ZnHfO3 (R-3c, no. 167) by r2SCAN shifted to the HSE06 gap => direct absorption onset at α = 1 μm⁻¹ 5.29 eV, calculated absorption onset relative to the band gap 0.04 eV, direct absorption onset at α = 10 μm⁻¹ 6.14 eV, 589 nm absorption coefficient due to k-conserving transitions 0.00 per μm, ideal PCE at 0.5 μm absorber thickness (direct transitions only) 0.0 %
AgCu2SiF8 (P-1, no. 2) by r2SCAN => B0 46 GPa
Ag2MnGaS4 (I-4, no. 82) by r2SCAN => manganese electric field gradient (Vzz) -0.91 ×10²¹ V/m², EFG asymmetry parameter η at the Mn site 0.00, abs(CQ) for Mn 7.24 MHz, highest NQR transition frequency for Mn 2.17 MHz, gallium electric field gradient (Vzz) -0.39 ×10²¹ V/m², EFG asymmetry parameter η at the Ga site 0.00
BaAlSn (P-6m2, no. 187) by r2SCAN => G-modulus 28.8 GPa, elastic modulus (E) 70.2 GPa, Poisson's ratio 0.22, calculated density 4.81 g/cm3, K 39.9 GPa, Ranganathan–Ostoja-Starzewski anisotropy index 0.15
Hf2Mn (C2/m, no. 12) by r2SCAN => atomic volume 20 Å3/atom
CuMnNbS4 (Imma, no. 74) by r2SCAN => elastic constant C11 142 GPa, elastic constant C12 56.9 GPa, elastic constant C13 48.5 GPa, elastic constant C22 134 GPa, elastic constant C23 73.3 GPa, elastic constant C33 103 GPa
CsRa2Nb3O10 (P4/mmm, no. 123) by r2SCAN => conduction-band effective mass 0.46 m₀
CeAgO(AsO4) (C2/c, no. 15) by r2SCAN => enthalpy of formation -2.0 eV/atom
Y3Rh5Si2 (P4/mbm) by r2SCAN => 400–700 nm absorption cross section per volume of a sphere in water in the small-particle limit 21 μm²/μm³, 700–1350 nm absorption cross section per volume of a sphere in water in the small-particle limit 5.6 μm²/μm³
Mg4Ag5 (P6_3/mcm, no. 193) by r2SCAN => imaginary part of the dielectric constant due to interband transitions at 0.5 eV 99, imaginary part of the dielectric constant due to interband transitions at 0.75 eV 33, imaginary part of the dielectric constant due to interband transitions at 1 eV 18, imaginary part of the dielectric constant due to interband transitions at 1.25 eV 22, imaginary part of the dielectric constant due to interband transitions at 1.5 eV 15, imaginary part of the dielectric constant due to interband transitions at 2 eV 13
Ba2Np3S8 (C2/m, no. 12) by r2SCAN+rVV10 shifted to the HSE06 gap => calculated absorption onset relative to the band gap 0.13 eV, direct absorption onset at α = 10 μm⁻¹ 2.43 eV, 589 nm absorption coefficient due to k-conserving transitions 0.00 per μm, ideal PCE at 0.5 μm absorber thickness (direct transitions only) 16.0 %
TaFePd6 (P4/mmm, no. 123) by r2SCAN with spin–orbit coupling => magnetic anisotropy constant K -0.51 MJ/m³, magnetocrystalline anisotropy energy -0.37 meV per magnetic atom